Computed values

## gaseous In(SH)3⁺, doublet, cation of: tris(sulfanyl)indium
ωB97X-D3(BJ) results
min. In-S distance (centre to ligand): 2.292 Å
longest In–S distance from the central atom to a ligand: 2.429 Å
smallest ∠(S–In–S): 74 degrees
maximum S-In-S angle: 145 degrees

## In$_2$S$_3$ analogue of monolayer α-In$_2$Se$_3$, at -1% biaxial strain, uniform polarization reversal at fixed lattice, at the transition state
r²SCAN+rVV10 results
remark: not checked against measurements
shortest In–S bond length for 4-coordinate In: 2.40 Å
largest In–S interatomic distance for In with 4 neighbours: 2.52 Å
shortest In–S bond length for 6-coordinate In: 2.51 Å
largest In–S interatomic distance for In with 6 neighbours: 2.91 Å